Computed values

Crystal	Space group	System	Theory	Remark	ΔE_sub [eV]
monoclinic HfGe2SiO8	C2/m	Sn substituting for Ge, 1 in 4	hybrid DFT (HSE06)	doubtful: it includes the strain energy of another functional's geometry	0.39
HfZr3TiN5	I4mm	S substituting for N (next to 4 Hf and 2 Zr), 1 in 25	BEEF-vdW	-	2.51
rocksalt PbSe	Fm-3m	Br substituting for Se, 1 in 16	SevenNet-l3i5 (machine-learned potential)	-	-0.33
tetragonal HfNi2Si2	I4/mmm	Mo substituting for Ni, 1 in 10	DFT-LDA	doubtful: it includes the strain energy of another functional's geometry	2.10
orthorhombic Tl2Pd3Se4	Fmmm	Mg substituting for Tl, 1 in 8	DFT (r2SCAN)	-	0.62
cinnabar (HgS)	P3_221	W substituting for Hg, 1 in 12	r2SCAN+rVV10	-	1.84
triclinic MnTiVSe4	P1	Sn substituting for Ti, 1 in 4	r2SCAN+rVV10	doubtful: it includes the strain energy of another functional's geometry	3.09
tetragonal FePt2Ni9	P4/mmm	Ga substituting for Pt, 1 in 8	DFT (PBEsol)	-	-0.95
beta-PdCu	-	Lu substituting for Pd, 1 in 16	DFT (PBEsol)	-	-1.91
triclinic Pb4Sn2S3Se3	P1	Ga substituting for Pb (site 4 of 4), 1 in 8	DFT (r2SCAN)	doubtful	1.14
hexagonal YHBrI	P-6m2	La substituting for Y (site 2 of 2), 1 in 8	HSE06+D3(BJ)	-	-0.08
monoclinic AuSnSbTe3	P2_1/m	Br substituting for Te (next to 3 Au, 1 Sb and 2 Sn), 1 in 12	MACE-MPA-0 (machine-learned potential)	-	-0.85
Rh4Cu5	I4/mmm	Ni substituting for Cu (next to 4 Cu and 8 Rh), 1 in 15	N12	doubtful: it includes the strain energy of another functional's geometry	-0.04
Ga6AlP6As	R3m	Si substituting for Ga (site 3 of 6), 1 in 18	PBEsol+D3	doubtful: it includes the strain energy of another functional's geometry	1.30
trigonal SrCd2As2	P-3m1	Li substituting for Cd, 1 in 12	BLYP	doubtful: it includes the strain energy of another functional's geometry	-0.73
tetragonal Au5AgGa	P4/mmm	Li substituting for Ga, 1 in 4	PET-OMAD-S (machine-learned potential)	-	-0.14
hexagonal Ti4RuAlN2	P-6m2	Sb substituting for Ru, 1 in 4	DFT (r2SCAN)	doubtful	-0.28
AlB2-type VB2	P6/mmm	Br substituting for B, 1 in 16	DFT (r2SCAN)	-	9.94
tetragonal Cu2ZnSnSe4	I-42m	Te substituting for Cu, 1 in 8	hybrid DFT (HSE06)	doubtful: it includes the strain energy of another functional's geometry	2.91
rhombohedral Al2AsSb	R-3m	Te substituting for Sb, 1 in 13	DFT (PBEsol)	doubtful	-0.51
MnP-type PtSi	-	Pd substituting for Si, 1 in 16	r2SCAN+SOC	doubtful: it includes the strain energy of another functional's geometry	0.00
AgCuIn4	Cccm	Pd substituting for Cu, 1 in 6	vdW-DF2	doubtful: it includes the strain energy of another functional's geometry	-1.11
monoclinic ScBi2SbTe6	Pm	Se substituting for Te (site 1 of 6), 1 in 24	DFT-LDA	doubtful: it includes the strain energy of another functional's geometry	-0.36
monoclinic Zr2TiGa2	C2/m	Mo substituting for Ti, 1 in 7	hybrid DFT (HSE06)	-	0.63